Computed values

formula & symmetry & theory & result \\
\hline
tetragonal La$_{2}$NiPd$_{3}$As$_{4}$ & P-4m2 & DFT (r2SCAN) & bare conduction-electron plasma energy E$_{p}$ 3.79 eV; minimum unscreened plasma energy over polarizations 2.63 eV; lowest plasmon energy 14.56 eV; solar absorptance of an opaque sample 46 %; visible transmittance T$_{vis}$ at a film thickness of 10 nm 32 %; width of the hyperbolic region 0.00 eV \\
cubic YPo & Fm-3m & r2SCAN+rVV10 & bare conduction-electron plasma energy E$_{p}$ 5.38 eV; lowest plasmon energy 13.11 eV; LSPR quality factor −ε′/ε″ (λ = 633 nm) 0.36; solar absorptance of an opaque sample 48 %; visible transmittance T$_{vis}$ at a film thickness of 10 nm 75 %; mean interband ε″ (800–2500 nm) 4.8 \\
orthorhombic YZn$_{5}$Ga$_{2}$ & Immm & DFT (r2SCAN) & bare conduction-electron plasma energy E$_{p}$ 5.04 eV; minimum unscreened plasma energy over polarizations 4.69 eV; lowest plasmon energy 13.28 eV; LSPR quality factor −ε′/ε″ (λ = 633 nm) 0.03; solar absorptance of an opaque sample 37 %; visible transmittance T$_{vis}$ at a film thickness of 10 nm 16 % \\
tetragonal Co$_{2}$IrGa$_{3}$ & P4/mmm & DFT (r2SCAN) & bare conduction-electron plasma energy E$_{p}$ 4.52 eV; minimum unscreened plasma energy over polarizations 3.37 eV; lowest plasmon energy 20.09 eV; solar absorptance of an opaque sample 47 %; visible transmittance T$_{vis}$ at a film thickness of 10 nm 29 %; width of the hyperbolic region 0.00 eV \\
tetragonal SrRhAgGe & P4/nmm & DFT (r2SCAN) & bare conduction-electron plasma energy E$_{p}$ 4.11 eV; minimum unscreened plasma energy over polarizations 3.12 eV; lowest plasmon energy 11.27 eV; LSPR quality factor −ε′/ε″ (λ = 633 nm) 0.34; solar absorptance of an opaque sample 47 %; visible transmittance T$_{vis}$ at a film thickness of 10 nm 38 % \\
ZrIr3Al2 & P4/mmm & DFT (r2SCAN) & bare conduction-electron plasma energy E$_{p}$ 5.94 eV; minimum unscreened plasma energy over polarizations 5.88 eV; lowest plasmon energy 22.79 eV; solar absorptance of an opaque sample 46 %; visible transmittance T$_{vis}$ at a film thickness of 10 nm 24 %; width of the hyperbolic region 0.00 eV \\
orthorhombic BaAg$_{2}$Ga$_{5}$ & Immm & DFT (r2SCAN) & bare conduction-electron plasma energy E$_{p}$ 5.17 eV; minimum unscreened plasma energy over polarizations 4.74 eV; lowest plasmon energy 11.94 eV; LSPR quality factor −ε′/ε″ (λ = 633 nm) 0.45; solar absorptance of an opaque sample 31 %; visible transmittance T$_{vis}$ at a film thickness of 10 nm 19 % \\
orthorhombic Sc$_{6}$Ni$_{5}$Ge & Cmmm & DFT (r2SCAN) & bare conduction-electron plasma energy E$_{p}$ 4.34 eV; minimum unscreened plasma energy over polarizations 4.15 eV; lowest plasmon energy 13.79 eV; solar absorptance of an opaque sample 44 %; visible transmittance T$_{vis}$ at a film thickness of 10 nm 42 %; width of the hyperbolic region 0.00 eV \\
tetragonal Mg$_{9}$In$_{2}$Al & P4/mmm & DFT (r2SCAN) & bare conduction-electron plasma energy E$_{p}$ 7.55 eV; minimum unscreened plasma energy over polarizations 7.27 eV; lowest plasmon energy 11.61 eV; LSPR quality factor −ε′/ε″ (λ = 633 nm) 1.6; solar absorptance of an opaque sample 16 %; visible transmittance T$_{vis}$ at a film thickness of 10 nm 18 % \\
tetragonal BaSr$_{2}$CaZn & P4/mmm & DFT (r2SCAN) & bare conduction-electron plasma energy E$_{p}$ 2.16 eV; lowest plasmon energy 3.99 eV; optical transparency window width ΔE above the plasmon 0.00 eV; LSPR quality factor −ε′/ε″ (λ = 633 nm) 0.78; solar absorptance of an opaque sample 39 %; visible transmittance T$_{vis}$ at a film thickness of 10 nm 53 % \\
tetragonal Zr$_{3}$Ru$_{2}$ & P4/mmm & DFT (r2SCAN) & bare conduction-electron plasma energy E$_{p}$ 3.69 eV; minimum unscreened plasma energy over polarizations 2.87 eV; lowest plasmon energy 12.56 eV; solar absorptance of an opaque sample 42 %; visible transmittance T$_{vis}$ at a film thickness of 10 nm 20 %; width of the hyperbolic region 0.00 eV \\
cubic HfTaFeCo & F-43m & DFT (r2SCAN) & bare conduction-electron plasma energy E$_{p}$ 4.06 eV; lowest plasmon energy 20.08 eV; solar absorptance of an opaque sample 46 %; visible transmittance T$_{vis}$ at a film thickness of 10 nm 20 %; mean interband ε″ (800–2500 nm) 24 \\
rhombohedral HoGa$_{3}$ & R-3m & DFT (r2SCAN) & bare conduction-electron plasma energy E$_{p}$ 4.21 eV; minimum unscreened plasma energy over polarizations 3.89 eV; lowest plasmon energy 14.35 eV; LSPR quality factor −ε′/ε″ (λ = 633 nm) 0.48; solar absorptance of an opaque sample 29 %; visible transmittance T$_{vis}$ at a film thickness of 10 nm 13 % \\
tetragonal CePtAl$_{5}$ & P4/mmm & DFT (r2SCAN) & bare conduction-electron plasma energy E$_{p}$ 3.47 eV; minimum unscreened plasma energy over polarizations 1.30 eV; lowest plasmon energy 15.80 eV; LSPR quality factor −ε′/ε″ (λ = 633 nm) 0.04; solar absorptance of an opaque sample 44 %; visible transmittance T$_{vis}$ at a film thickness of 10 nm 25 % \\
orthorhombic ScHf$_{5}$Ir$_{6}$ & Immm & DFT (r2SCAN) & bare conduction-electron plasma energy E$_{p}$ 4.37 eV; minimum unscreened plasma energy over polarizations 3.65 eV; lowest plasmon energy 18.61 eV; solar absorptance of an opaque sample 44 %; visible transmittance T$_{vis}$ at a film thickness of 10 nm 23 %; width of the hyperbolic region 0.00 eV \\
orthorhombic Rh$_{2}$Pt & Immm & DFT (r2SCAN) & bare conduction-electron plasma energy E$_{p}$ 8.86 eV; minimum unscreened plasma energy over polarizations 8.67 eV; LSPR quality factor −ε′/ε″ (λ = 633 nm) 1.2; solar absorptance of an opaque sample 17 %; visible transmittance T$_{vis}$ at a film thickness of 10 nm 12 %; width of the hyperbolic region 0.00 eV \\
tetragonal Sr$_{2}$Cu$_{3}$Zn$_{5}$ & P-4m2 & DFT (r2SCAN) & bare conduction-electron plasma energy E$_{p}$ 5.30 eV; minimum unscreened plasma energy over polarizations 4.20 eV; lowest plasmon energy 10.80 eV; LSPR quality factor −ε′/ε″ (λ = 633 nm) 1.5; solar absorptance of an opaque sample 24 %; visible transmittance T$_{vis}$ at a film thickness of 10 nm 35 % \\
orthorhombic MgZrZn$_{6}$ & Amm2 & DFT (r2SCAN) & bare conduction-electron plasma energy E$_{p}$ 4.67 eV; minimum unscreened plasma energy over polarizations 4.38 eV; lowest plasmon energy 13.77 eV; LSPR quality factor −ε′/ε″ (λ = 633 nm) 0.10; solar absorptance of an opaque sample 38 %; visible transmittance T$_{vis}$ at a film thickness of 10 nm 17 % \\
Zr5ZnSn3 & P63/mcm & DFT (r2SCAN) & bare conduction-electron plasma energy E$_{p}$ 2.78 eV; minimum unscreened plasma energy over polarizations 1.90 eV; lowest plasmon energy 16.57 eV; solar absorptance of an opaque sample 49 %; visible transmittance T$_{vis}$ at a film thickness of 10 nm 27 %; width of the hyperbolic region 0.00 eV \\
tetragonal LaInSb$_{2}$ & P4/mmm & r2SCAN+rVV10 & bare conduction-electron plasma energy E$_{p}$ 7.03 eV; minimum unscreened plasma energy over polarizations 5.49 eV; lowest plasmon energy 13.76 eV; LSPR quality factor −ε′/ε″ (λ = 633 nm) 0.84; solar absorptance of an opaque sample 27 %; visible transmittance T$_{vis}$ at a film thickness of 10 nm 32 % \\
orthorhombic Nb$_{7}$Mo$_{5}$ & Cmmm & DFT (r2SCAN) & bare conduction-electron plasma energy E$_{p}$ 7.42 eV; minimum unscreened plasma energy over polarizations 6.60 eV; lowest plasmon energy 11.01 eV; LSPR quality factor −ε′/ε″ (λ = 633 nm) 0.12; solar absorptance of an opaque sample 32 %; visible transmittance T$_{vis}$ at a film thickness of 10 nm 15 % \\
orthorhombic BaPdBi$_{3}$ & Pmn2$_{1}$ & r2SCAN+rVV10 & bare conduction-electron plasma energy E$_{p}$ 3.55 eV; minimum unscreened plasma energy over polarizations 3.35 eV; lowest plasmon energy 10.21 eV; LSPR quality factor −ε′/ε″ (λ = 633 nm) 0.16; solar absorptance of an opaque sample 41 %; visible transmittance T$_{vis}$ at a film thickness of 10 nm 27 % \\
orthorhombic Ce$_{2}$RhN$_{3}$ & Immm & DFT (r2SCAN) & bare conduction-electron plasma energy E$_{p}$ 1.83 eV; minimum unscreened plasma energy over polarizations 0.43 eV; lowest plasmon energy 12.70 eV; LSPR quality factor −ε′/ε″ (λ = 633 nm) 0.03; solar absorptance of an opaque sample 55 %; visible transmittance T$_{vis}$ at a film thickness of 10 nm 42 % \\
tetragonal Ca$_{2}$ZnAl$_{7}$ & P-4m2 & DFT (r2SCAN) & bare conduction-electron plasma energy E$_{p}$ 4.29 eV; minimum unscreened plasma energy over polarizations 2.14 eV; lowest plasmon energy 13.36 eV; solar absorptance of an opaque sample 39 %; visible transmittance T$_{vis}$ at a film thickness of 10 nm 12 %; width of the hyperbolic region 0.00 eV \\
hexagonal CeNiAl & P-62m & DFT (r2SCAN) & bare conduction-electron plasma energy E$_{p}$ 2.05 eV; minimum unscreened plasma energy over polarizations 1.50 eV; lowest plasmon energy 14.35 eV; solar absorptance of an opaque sample 42 %; visible transmittance T$_{vis}$ at a film thickness of 10 nm 21 %; width of the hyperbolic region 0.00 eV \\
tetragonal MnGa & I4/mmm & DFT (r2SCAN) & bare conduction-electron plasma energy E$_{p}$ 4.74 eV; minimum unscreened plasma energy over polarizations 3.54 eV; lowest plasmon energy 14.44 eV; LSPR quality factor −ε′/ε″ (λ = 633 nm) 0.05; solar absorptance of an opaque sample 42 %; visible transmittance T$_{vis}$ at a film thickness of 10 nm 22 % \\
WC-type CrC & P-6m2 & DFT (r2SCAN) & bare conduction-electron plasma energy E$_{p}$ 3.87 eV; minimum unscreened plasma energy over polarizations 3.65 eV; lowest plasmon energy 13.15 eV; onset of interband transitions 0.33 eV; solar absorptance of an opaque sample 43 %; visible transmittance T$_{vis}$ at a film thickness of 10 nm 12 % \\
tetragonal PdCu$_{4}$Al$_{2}$ & I4/mmm & DFT (r2SCAN) & bare conduction-electron plasma energy E$_{p}$ 7.47 eV; minimum unscreened plasma energy over polarizations 7.05 eV; lowest plasmon energy 15.80 eV; LSPR quality factor −ε′/ε″ (λ = 633 nm) 1.8; solar absorptance of an opaque sample 24 %; visible transmittance T$_{vis}$ at a film thickness of 10 nm 46 % \\
orthorhombic Mg$_{4}$Ag$_{5}$ & Immm & DFT (r2SCAN) & bare conduction-electron plasma energy E$_{p}$ 7.35 eV; minimum unscreened plasma energy over polarizations 7.24 eV; lowest plasmon energy 7.86 eV; LSPR quality factor −ε′/ε″ (λ = 633 nm) 1.3; solar absorptance of an opaque sample 19 %; visible transmittance T$_{vis}$ at a film thickness of 10 nm 31 % \\
tetragonal ScTiAl$_{2}$ & P4/mmm & DFT (r2SCAN) & bare conduction-electron plasma energy E$_{p}$ 4.37 eV; minimum unscreened plasma energy over polarizations 4.14 eV; lowest plasmon energy 15.46 eV; solar absorptance of an opaque sample 45 %; visible transmittance T$_{vis}$ at a film thickness of 10 nm 26 %; width of the hyperbolic region 0.00 eV \\
cubic ScTaRh$_{6}$ & Fm-3m & DFT (r2SCAN) & bare conduction-electron plasma energy E$_{p}$ 6.01 eV; lowest plasmon energy 9.91 eV; LSPR quality factor −ε′/ε″ (λ = 633 nm) 0.19; solar absorptance of an opaque sample 35 %; visible transmittance T$_{vis}$ at a film thickness of 10 nm 16 %; mean interband ε″ (800–2500 nm) 42 \\
monoclinic Ir$_{2}$Ge$_{5}$ & C2/c & DFT (r2SCAN) & bare conduction-electron plasma energy E$_{p}$ 3.90 eV; minimum unscreened plasma energy over polarizations 2.88 eV; lowest plasmon energy 19.59 eV; solar absorptance of an opaque sample 48 %; visible transmittance T$_{vis}$ at a film thickness of 10 nm 28 %; width of the hyperbolic region 0.00 eV \\